Computed values

Task: estimate the r2SCAN fit to orders, mean field result for Na2RuTaO6 (P21/c) (transition: Néel).
Answer: mean-field T_N from exchange constants fitted to magnetic orderings 277 K

Task: estimate the r2SCAN+U+rVV10 fit to orders, mean field result for KFeO2 (Pna21) (transition: Néel).
Answer: mean-field T_N from exchange constants fitted to magnetic orderings 1269 K

Task: estimate the r2SCAN+U fit to orders, mean field result for cubic WF3 (Pm-3m, no. 221) (transition: Néel).
Answer: mean-field T_N from exchange constants fitted to magnetic orderings 429 K

Q: What does r2SCAN+rVV10 fit to orders, mean field give for CsCrTe (P4/nmm)?
A: The mean-field T_N from exchange constants fitted to magnetic orderings is 1018 K.